r2SCAN molecular dynamics predicts that the recoil ejection of Cl from the surface of initially bare Al(110), then modified (added Cl: 1.1 per nm²) (kick along the outward normal to the Cl atom, which has 1 Cl-Al bond to the surface and is outermost, 0.90 nm² cell at 0 K, one trajectory after a recoil of 4.867 eV) (remark: the fragment may still share charge with the slab where its flight was stopped) has a chlorine height increase Δh at 111.29 fs of 3.51 Å.